Calculated properties

* Ba₄O₁₅PbSn₅ in #123, shear strain of +6.75% between the [100] and [001] directions: LAK conduction-band effective mass 0.24 mₑ